## Al2PAs (R3m), (11-20) surface, 7.9 Å film
DFT-PBE results
surface energy: 0.8 J/m²

## InAg (P$\bar{6}$m2)
DFT-PBE results
lattice constant a: 3.248 Å
lattice constant c: 4.686 Å
density: 8.638 g/cm³
mean distance to the nearest neighbour: 3.001 Å
shortest distance between two atoms: 3.001 Å

## Al$_{3}$La, (0001)-oriented slab, approximately 9 Å thick, with Au on the outermost Al sites
DFT-PBEsol results
work function: 3.6 eV

## Mg$_{3}$Se$_{2}$S (Cmc2$_{1}$), (010) surface plane, film thickness 10.8 Å
DFT-r2SCAN results
ionization potential: 6.5 eV